Compound  Case  Theory  Remark  Principal ¹⁷⁷Hf hyperfine value (smallest in size) [MHz]  Principal ¹⁷⁷Hf hyperfine value (middle in size) [MHz]  Principal ¹⁷⁷Hf hyperfine value (largest in size) [MHz]
m-hafnium oxide  Al$_{Hf}$–Nb$_{Hf}$ complex, charge -1, spin 1/2, about C1 symmetry, nucleus: Hf with 7 O at 2.03 to 2.25 Å, 3.38 Å from the atom with the most spin  HSE  hardly checked against measurements for such a metal; the isotropic part lacks core polarization  20.4  21.3  22.3